First-principles data

With HSE06 at r2SCAN's lattice, we obtain for Cu on Zn's site next to S on O's site in wurtzite ZnO (P63mc) (charge +2, C1 symmetry) a sulfur–oxygen bond distance in the defect center of 1.648 Å.